DFT results

Compound, Space group, Case, Theory, Remark, "E − E(P-3m1 order, 29% unlike pairs) [meV/atom]"
Au2Ge2Te5, P3m1, -, vdW-DF2, doubtful: it includes the strain energy of another functional's geometry, 14.90
Ge2Sc2Te5, P-3m1, "P-3m1 chemical order, 0% hetero-pairs", PET-OMAD-S (machine-learned potential), doubtful: it includes the strain energy of another functional's geometry, 37.19
Hg2Sb2Te5, P-3m1, "P-3m1 chemical order, 43% hetero-pairs", PBE+D3(BJ), doubtful: it includes the strain energy of another functional's geometry, 28.80